[DFT-LDA] PbGe7 (P3m1, #156): heat of formation = 0.13 eV/atom
[DFT (PBE)] TaBiPb2O6 (Pmm2, #25) (remark: doubtful: it includes the strain energy of another functional's geometry): heat of formation = -1.70 eV/atom
[PET-OMAD-S+D3(BJ) (machine-learned potential)] TiSiC2 (P3m1): B_0 = 187 GPa
[DFT (PBE)] ZrTiO4 (I-4m2): hole effective mass (harmonic mean over directions) = 2.941 m0
[DFT (PBEsol)] NbTiHfN3 (P-3m1, #164), -1.5% uniaxial strain along [0001]: average volume per atom = 10.4 A^3/atom
[DFT (PBEsol)] NiAuCaP2 (I-4m2, #119): electronic DOS in a window of about ±0.2 eV centered on the Fermi energy = 0.277 states/eV per atom
[DFT-LDA] ZrHfSeS3O2, 2D sheet, -1% biaxial strain in its plane: theoretical band gap = 0.71 eV
[DFT-LDA] SnHfPb2O6 (C2/m, #12): isotropic aggregate V_S = 2.757 km/s, θ_D from the mean sound velocity = 388.3 K
[AM05] cubic barium titanate (Pm-3m, #221): electron band mass = 0.55 m0; vs measured: BaTiO3 (P4mm): electron mass 6.5 m_e
[DFT (PBEsol)] Ge2Ga2Te5 (P-3m1, #164): electronic DOS in a window of about ±0.2 eV centered on the Fermi energy = 0.372 states/eV per atom
[vdW-DF] Ga3In3Sb2As4 (Pm, #6): heat of formation = -0.23 eV/atom
[DFT (PBEsol)] SnMgSiGeN4 (Cm), +2% biaxial strain in the (001) plane: average volume per atom = 13.0 A^3/atom